Simulation summary

Crystal; System; Method; Remark; Result
α-cristobalite SiO2 (101) with silanol number α_OH = 4.9 nm⁻² (single silanols); "C atom (in C10H23MoN3; bonded to 3 H and C; one of 6 alike) of the adsorbed product of the step O-Mo(NtBu)2(NMe2)* + O → O-Mo(NtBu)2(NMeCH2)* + OH (earlier: Mo(NtBu)2(NMe2)2 binds at O-H and loses NMe2 as HNMe2), coverage 0.61 per nm²"; r²SCAN ΔSCF on r²SCAN+rVV10 geometries; "not checked against measurements; the product may have lower forms"; "core-level C 1s binding-energy shift (relative to C bonded to 3 H and C in gaseous Mo(NtBu)2(NMe2)2) 0.04 eV; initial-state part of the C 1s shift (relative to C bonded to 3 H and C in gaseous Mo(NtBu)2(NMe2)2) 0.55 eV; final-state (screening) part of the C 1s shift (relative to C bonded to 3 H and C in gaseous Mo(NtBu)2(NMe2)2) -0.51 eV"
bare (0001)-oriented ruthenium surface; "C atom (bonded to N and 2 C, and to Ru of the surface; C-N 1.38 Å, C-C 1.42 to 1.46 Å, C-surface Ru 2.19 Å) of intact adsorbed benzotriazole, coverage 0.99 per nm²"; RPBE ΔSCF on r²SCAN+rVV10 geometries; not checked against measurements; core-level C 1s binding-energy shift (relative to C bonded to N and 2 C in gaseous benzotriazole, 1.38, 1.40 and 1.41 Å from its heavy neighbours, after adding the adsorbate-free surface's work function) -0.83 eV
amorphous Al2O3 with 7.2 OH per nm²; "C atom (bonded to 3 H and Si; one of 3 alike) of intact adsorbed SiMe3(NMe2), coverage 0.90 per nm²"; r²SCAN ΔSCF on r²SCAN+rVV10 geometries; "not checked against measurements; one small patch, and a learned potential made the glass; the surface is metastable, as it has a lower form"; "C 1s core-electron binding energy (CEBE) relative to that of C with 3 H and one Si as bonded neighbours in the free Me3SiNMe2 molecule 0.00 eV; C 1s BE shift (initial-state only, vs. C bound to 3 H and Si in TMSDMA gas) 0.77 eV; ΔBE_FS(C 1s) (final-state term, vs C bonded to 3 H and Si in gas-phase Me3SiNMe2) -0.77 eV"
bare (111)-oriented iridium surface; "C atom (bonded to 3 H and Si; one of 3 alike) of intact adsorbed SiMe3Cl, coverage 0.98 per nm²"; PBEsol ΔSCF on r²SCAN+rVV10 geometries; "not checked against measurements; at best metastable, as a reacted form is lower"; C 1s core-level shift relative to C bonded to 3 H and Si in gas-phase SiMe3Cl (adsorbate-free surface's work function added) -0.71 eV
hydroxylated m-HfO2(-111) slab with 2.3 singly coordinated and 2.3 bridge-bonded OH groups per nm² of surface; "C atom (bonded to O and Mo; one of 5 alike) of intact adsorbed Mo(CO)6, coverage 0.76 per nm²"; PBEsol ΔSCF on r²SCAN+rVV10 geometries; "not checked against measurements; a bond of the surface opens"; core-level C 1s binding-energy shift (relative to C bonded to O and Mo in gaseous hexacarbonylmolybdenum) -1.76 eV